Formula	Symmetry	Case	Functional	Remark	Result
3C-silicon carbide	-	aluminum substitutional on silicon complexed with carbon on the silicon site, 3C polytype, charge 0, spin 1/2, about Cs symmetry, nucleus: C with 1 C at 1.59 Å, 2 Si at 1.94 Å and 1 Al at 2.19 Å, with the most spin	PBEsol on HSE06 geometries	-	isotropic ¹³C hyperfine coupling a 25.4 MHz; axial ¹³C hyperfine coupling b (A∥ = a + 2b) 27.8 MHz; net spin on the atom (in its Voronoi cell) 0.292 electrons
C	Fd-3m	O on C's site next to a vacancy of C, charge +1, spin 1/2, about Cs symmetry, nucleus: C with 4 C at 1.54 to 1.56 Å, 4.4 Å from the atom with the most spin	r2SCAN on HSE06 geometries	may be spin-contaminated; in a test radical the isotropic part was over 25% off the all-electron value	isotropic ¹³C hyperfine coupling a -22.5 MHz; axial ¹³C hyperfine coupling b (A∥ = a + 2b) -3.62 MHz